rSCAN predicts that HfZr5N4 (Pm) (remark: doubtful: it includes the strain energy of another functional's geometry) has a ΔE$_{mix}$ vs. R-3m Hf$_3$N$_2$ and R-3m Zr$_3$N$_2$ of -0.434 meV per atom.